We ran DD-PBE0 on HSE06 geometries on In on Sn's site next to In on Sn's site in rutile SnO2 in P42/mnm (charge 0, spin 1, about Cs symmetry, nucleus: Sn with 6 O at 2.01 to 2.16 Å, 5.13 Å from the atom with the most spin) (remark: the isotropic part lacks core polarization) and found that its a_iso(¹¹⁹Sn) is 61.3 MHz and its anisotropic ¹¹⁹Sn hyperfine coupling constant b (A∥ = a + 2b) is 2.90 MHz.